r²SCAN-D4//PBE0-D3(BJ) run on gas-phase reaction Hf(iBu)(OMe)3 → HfH(OMe)3 + Me2C=CH2 (remark: not checked against measurements) finished: reaction enthalpy at 298 K = 102.4 kJ/mol
optB88-vdW//rev-vdW-DF2 run on scandium chloride Sc5Cl8 [C2/m] (remark: has imaginary modes; open d shells are described poorly without a U; only collinear orders in a small cell were searched) finished: net magnetic moment per formula unit = 0.38 μB, largest atomic moment = 0.28 μB